P diffusion along the Σ5 (210)[001] symmetric tilt grain boundary in fcc Cu
functional: PBEsol
remark: the same calculation in r2SCAN missed its lab check
energy of P in the substitutional position above its ground-state configuration there: 0.00 eV
relative energy of the substitutional P–vacancy pair on Cu sites, referenced to the most stable P state there: 0.36 eV
ΔE_int for P (interstitial or interstitialcy, relative to the most stable P state there): 0.15 eV